Calculated properties

At the HSE06 level, As3AuCa2Cu4 [P-4m2, tetragonal] shows a theoretical energy gap of 0.00 eV.
According to r²SCAN+rVV10, CrO6Pd2 [P-1, triclinic] has a hole mass mh along the layers of 1.9 m0, an effective hole mass for density of states calculations of 4.4 m0, an effective DOS Nv (T = 300 K) of 2.3e+20 per cm³, an energy offset ΔE to the next same-spin valence band of 0.00 eV and an energy spacing ΔE between the α- and β-spin valence-band tops of 0.14 eV.
According to r²SCAN+rVV10, ICl2 [P1] has a n(I 5p) per atom summed over filled states of 4.4, a centre of gravity of the occupied I 5p states with respect to the top of the valence band of -2.48 eV, a n(Cl 3p) per atom summed over filled states of 5.3 and a centre of gravity of the occupied Cl 3p states with respect to the top of the valence band of -2.46 eV.
At the r2SCAN level, Ba5NPt [C2/c, monoclinic] shows a first-neighbor distance r(Ba–N) of 2.48 Å and a first-neighbor distance r(Ba–Pt) of 3.12 Å.
According to r2SCAN, Ga2Hf2Y [P4/mbm, tetragonal] has an average Y Bader charge of 1.26 e, an average Hf Bader charge of 0.83 e and an average Ga Bader charge of -1.46 e.
At the r2SCAN level, As2AuSb [C2/m, monoclinic] (remark: metallic, and in good metals electrons carry most of the heat) shows a K/G of 2.06, a speed of sound (longitudinal) of 3.72 km/s, a speed of sound (transverse waves) of 2.02 km/s, a mean sound velocity vm of 2.26 km/s, a θD of 238 K and a minimal lattice thermal conductivity (k_min) of 0.54 W/mK.
According to HSE06, Ba2Se3 [I41md, tetragonal] has a theoretical energy gap of 1.55 eV.
According to r2SCAN, Zr3Zn3C [Fd-3m] has a bulk modulus of 134 GPa.